Formula & System & Method & Remark & Result \\
\hline
free-standing (001) slab of polar orthorhombic (Pca21) HfO$_{2}$ with 8 cation layers & polar c axis, bare surfaces, positive and negative faces defined by the polarization before relaxation & r2SCAN+rVV10 & not checked against measurements; the film left that phase as it relaxed, and what it became depends on the search & average bond length of 2-fold coordinated O at the positive polar surface 2.03 Å; avg. Bader charge of O (CN = 2, +P surface) -1.28 e; average bond length of 3-fold coordinated O at the positive polar surface 2.04 Å; avg. Bader charge of O (CN = 3, +P surface) -1.27 e; average bond length of 4-fold coordinated O at the positive polar surface 2.23 Å; avg. Bader charge of O (CN = 4, +P surface) -1.36 e \\
free-standing (101) slab of polar orthorhombic (Pca21) ZrO$_{2}$ with 8 cation layers & polar c axis, -3% in-plane biaxial strain, unpassivated, face labels refer to the polarization before relaxation & r2SCAN+rVV10 & not checked against measurements; the film left that phase as it relaxed, and what it became depends on the search & mean bond distance from O to its 2 nearest-neighbor cations at the surface the polarization points away from 2.05 Å; average partial charge (Bader) of O with cation coordination number 2 at the negative polar surface -1.24 e; mean bond distance from O to its 3 nearest-neighbor cations at the surface the polarization points away from 2.15 Å; average partial charge (Bader) of O with cation coordination number 3 at the negative polar surface -1.30 e \\